MoAl12 in Im-3, (001) surface, 11.4 Å film by DFT-LDA → density of states within about 0.2 eV of the Fermi energy 0.446 states/eV per atom
(11-20)-oriented Y2CSe surface in No. 166, 3.7 Å film by GGA-PBEsol → surface energy 1.1 J/m²
BiSbS3 in No. 160, two-dimensional crystal, 3 layers by DFT-LDA (remark: doubtful) → electron affinity (EA) 5.5 eV
Ge2WCrTe6 in No. 146, two-dimensional crystal, 2 layers by PBE+D3(BJ) (remark: doubtful) → density of states within about 0.2 eV of the Fermi energy 0.363 states/eV per atom, spin polarisation near the Fermi level 40.40 %
TiRuO4 in P-421m, (100) surface, 4.6 Å film by GGA-PBEsol → density of states within about 0.2 eV of the Fermi energy 1.077 states/eV per atom
hafnium zirconium nitride HfZr2N3 in No. 139 by r²SCAN → density of states within about 0.2 eV of the Fermi energy 0.303 states/eV per atom
ζ′-Au5Sn, arsenic incorporated on the tin sublattice, 1 in 4 by GGA-PBEsol (remark: doubtful) → density of states within about 0.4 eV of the Fermi energy 0.277 states/eV per atom
(10-10)-oriented 6H-zinc(II) sulfide surface, 4.4 Å film by GGA-PBE → electron affinity (EA) 4.2 eV [expt.: ZnS (cubic, F-43m): electron affinity 3.9 eV (298 K)]